First-principles data

Compound  Symmetry  Case  Theory  Remark  Result
Cd₂B₂O₅  P1̄, #2  In-on-Cd substitution, site 2i at 0.25 0.78 0.63  r²SCAN with HSE06 band edges  -  number of unpaired electrons in the +1 charge state 0.00; number of unpaired electrons in the 0 charge state 1; number of unpaired electrons in the -1 charge state 0.00
MgAl2TiO6  R3  Mg vacancy  r²SCAN with HSE06 band edges  -  number of unpaired electrons in the -1 charge state 1; number of unpaired electrons in the -2 charge state 0.00
Ga₃Cu₃Te₄Se₂  C2, #5  Tm-on-Cu substitution, site 4c at 0.04 0 0.29, in the growth that favours it most  r²SCAN+rVV10 with HSE06 band edges  further charges may be stable  energy of formation for net charge +2 with the electron chemical potential at the VBM 1.47 eV; energy of formation for net charge +1 with the electron chemical potential at the VBM 2.32 eV; energy of formation for net charge 0 with the electron chemical potential at the VBM 2.96 eV; energy of formation for net charge -1 with the electron chemical potential at the VBM 4.71 eV
zinc-blende ZnTe  -  diffusion of interstitial Au, singly negative  RPA+ on HSE06's orbitals  this method missed its lab check  E_mig for diffusion in three dimensions 0.49 eV